Simulation summary

Q: What does HSE06 give for orthorhombic MgHg2Te3(100) surface (Cmc21, orthorhombic) (20.6 Å thick film)?
A: The calculated direct band gap is 1.504 eV.